Computed values

Task: estimate the r2SCAN meta-GGA result for the (11-20) face of SnAuPt2Sc3Sb2 [P3m1, No. 156].
Answer: work function φ 4.05 eV

Task: estimate the r2SCAN meta-GGA result for ordered Ba0.5Sr0.5Si2 [P-3m1, No. 164].
Answer: modulus of elasticity in shear 41 GPa and Young's modulus (Y) 98 GPa

Q: What does r2SCAN+rVV10 give for BaSi2O5 [Pnma]?
A: The volumetric mass density is 3.83 g cm⁻³, the ΔE vs. competing phases is -5 meV per atom and the cohesive energy per atom is 6.48 eV atom⁻¹.
In experiments on it, the density is 3.73 g/cm³ (given as specific gravity).

Task: estimate the DFT (PBEsol) result for TiLa2O5 [P21/c, No. 14].
Answer: modulus of elasticity in shear 37 GPa and Young's modulus (Y) 99 GPa

Q: What does r2SCAN+rVV10 give for the (113) surface of TiNb2 [Fmmm]?
A: The surface formation energy is 2.35 J m⁻².

Task: estimate the r2SCAN meta-GGA result for Zn7Ba3O10 [Pmmm, No. 47].
Answer: K_0 131 GPa

Task: estimate the HSE06 hybrid DFT result for Al6Sb4Te3 [R3, No. 146].
Answer: computed band gap 1.72 eV

Q: What does r2SCAN+D4, with independent particles give for Ta3Si2N6 [R-3m, No. 166]?
A: The optical constant k of the film at 248 nm is 1.10 and the thin-film refractive index (n) at λ = 248 nm is 2.43.

Task: estimate the r2SCAN+U result for VIrO4 [I41md, No. 109].
Answer: K_0 276 GPa

Task: estimate the a learned potential, at 300 K with vibrations, on a structure that the potential relaxed and DFT didn't result for BiNi [P63/mmc, No. 194].
Answer: MLIP atomic volume at 300 K with phonon contributions 19.25 A^3/atom

Q: What does r2SCAN meta-GGA give for MnGeO4 [P2/c, No. 13]?
A: The volume is 9.2 A^3/atom.

Q: What does r2SCAN+rVV10, from the Fermi surface give for ScAgCd [I4mm]?
A: The mean free-carrier plasma frequency ω_pl is 2.88 eV.

Q: What does r2SCAN meta-GGA give for rutile NiO2 (spin polarization neglected)?
A: The formation energy from the elements is -0.76 eV atom⁻¹.

Q: What does HSE06, with r2SCAN's spin-orbit correction give for In3AsP2 [Imm2, No. 44] (wavelength: 670, thickness: 2000, diameter: 20, bias: 3, gap: HSE06, bands: semilocal, hole mobility: 500) (remark: with an input set by hand)?
A: The computed photodiode band gap is 0.93 eV.

Task: estimate the r2SCAN+U result for Ni11Ge2O16 [P-1, No. 2] (remark: the magnetic order is undecided).
Answer: largest atomic magnetic moment 1.70 μB, volume magnetization μ_0M 0.50 T and energy by which FM order is favored over the best competing order -38 meV per magnetic atom

Q: What does r2SCAN meta-GGA give for the (11-22) face of SnIrHf [P-62c, No. 190]?
A: The surface formation energy is 1.48 J m⁻².